* AgAuCd2 (Fm-3m): r2SCAN, with independent particles film's extinction coefficient k at 248 nm 1.63, film's refractive index n at 248 nm 0.74